When the band of the N-H stretch of hydrogen-bonded NH2 bonded to two Si (the lower in wavenumber of 2 such; one mode per cell) at the reacting site after the step N-H* + MoF6 → N-MoF5* + HF on (0001) surface of β-Si$_3$N$_4$ bearing 6.0 NH$_2$ and 6.0 NH per square nanometer (1.5 nm² per periodic cell) is calculated with r2SCAN+rVV10 (remark: such values missed their lab check in r2SCAN+rVV10; the product may have lower forms; rough for a hydrogen-bonded group), the Morse-corrected vibrational frequency is 2693 cm^-1.

We ran HSE06 (partly with r2SCAN force constants) + T-matrix and Boltzmann transport on P incorporated on the In sublattice in bixbyite In$_2$O$_3$ (No. 206) (1 × 10²⁰ cm⁻³ defects in the +2 charge state on C2 indium sites, excluding phonon scattering by free carriers) (remark: the same calculation in r2SCAN missed its lab check on dopants that give free carriers) and found that its phonon thermal conductivity at room temperature with the defect's mass mismatch but unchanged force constants is 12.3 W/mK.

We ran G0W0 from r2SCAN + r2SCAN+rVV10 relaxation energies on Er incorporated on the W sublattice in 2H-WS$_2$ (remark: a charge may not be stable; an unsure finite-size correction; a doubtful quasiparticle; not converged with the cell's size; not checked against measurements; 4f levels left out) and found that its trap level E$_t$ − E$_v$ (-3/-2) is 1.63 eV.

When C diffusion along the Rh(111)/Ti-terminated TiN(111) coincidence interface (16:13 surface unit cells, twist angle 13.9°, in-plane strain in TiN of -0.4% and -0.4%) is calculated with DFT (PBEsol) (remark: the same calculation in r2SCAN missed its lab check; an idealized interface), the carbon interstitial migration energy in the [-101] direction is 2.35 eV and the carbon interstitial migration energy in the [1-21] direction is 2.35 eV.